- Mo2Ta2Se3Te5, sheet: GGA-PBEsol density of states within about 0.2 eV of the Fermi level 0.421 states/eV per atom
- W2SnS6 [P3m1], +4.5% shear strain between [1-100] and [11-20]: DFT-LDA density of states within about 0.2 eV of the Fermi level 0.150 states/eV per atom, energy relative to the unstrained cell 8.090 meV/atom, shear stress 3.174 GPa
- lanthanum cobalt silicide (LaCo2Si) [R-3m]: GGA-PBE density of states within about 0.2 eV of the Fermi level 0.867 states/eV per atom, mean Fermi velocity 2.363 10⁵ m/s
- Si2CGe [P3m1]: PBE+D3(BJ) density of states within about 0.2 eV of the Fermi level 0.174 states/eV per atom
- copper gold telluride (CuAuTe2) [R-3m]: GGA-PBE density of states within about 0.2 eV of the Fermi level 0.515 states/eV per atom, mean Fermi velocity 8.139 10⁵ m/s
- MoVSSe3 [P3m1], biaxial ε∥ = +2%, (0001) plane: GGA-PBEsol density of states within about 0.2 eV of the Fermi level 0.368 states/eV per atom, spin polarisation near the Fermi level -47.35 %, largest spin moment on one atom 0.625 μB
- Cu-Sn compound CuSn3 [P63/mmc]: GGA-PBEsol (remark: doubtful) density of states within about 0.2 eV of the Fermi level 0.545 states/eV per atom
- Cd3CS [Pmmm]: RPBE density of states within about 0.2 eV of the Fermi level 0.069 states/eV per atom